Computed values

crystal; space group; theory; result
Zr2AlN MAX phase; -; r²SCAN; "Zr 4d PDOS at EF (states/eV/Zr atom) 0.58; Al 3p PDOS at EF (states/eV/Al atom) 0.18; N 2p PDOS at EF (states/eV/N atom) 0.059"
ordered Au3In0.75Ga0.25; P4/mmm, No. 123; r²SCAN; "Au 5d PDOS at EF (states/eV/Au atom) 0.10; In 5s PDOS at EF (states/eV/In atom) 0.13; In 5p PDOS at EF (states/eV/In atom) 0.43; Ga 4s PDOS at EF (states/eV/Ga atom) 0.18; Ga 4p PDOS at EF (states/eV/Ga atom) 0.49"
HgAs2; C2/m, No. 12; r2SCAN+rVV10; "Hg 5d PDOS at EF (states/eV/Hg atom) 0.005; As 4s PDOS at EF (states/eV/As atom) 0.016; As 4p PDOS at EF (states/eV/As atom) 0.091"
Mg2PdBi; Pmma; r²SCAN; "Pd 4d PDOS at EF (states/eV/Pd atom) 0.14; Bi 6s PDOS at EF (states/eV/Bi atom) 0.023; Bi 6p PDOS at EF (states/eV/Bi atom) 0.60"